DFT results

formula & method & remark & thermochemical threshold energy at 0 K [eV] \\
\hline
gas-phase dissociative electron attachment e⁻ + Mo(EtCp) → Mo⁻ + EtCp & PBE0-D3(BJ)//ωB97X-D3(BJ) & not checked against measurements & 1.76 \\